First-principles data

## rhombohedral Sr₄N₂HCl in R3̄m
PET-OMAD-S (machine-learned potential) results
mean atomic volume: 20.7 Å³ per atom

## monoclinic ordered Hf₀.₂₅Ti₀.₇₅O₂ in Cm, -1% (001) biaxial strain
DFT (r2SCAN) results
unit-cell parameter a: 10.44 Å
cell parameter along the b axis: 3.807 Å
cell parameter along the c axis: 7.698 Å
volumetric mass density: 5.215 g/cc
mean nearest-neighbour distance: 1.937 Å
shortest O–X distance (X in the first shell): 1.905 Å

## tetragonal Ta₄Zr₃W intermetallic in P4/mmm
DFT (r2SCAN) results
mean atomic volume: 19.5 Å³ per atom

## tetragonal Sr₂NiO₃F in P4/nmm
DFT (r2SCAN) results
bulk modulus B: 113 GPa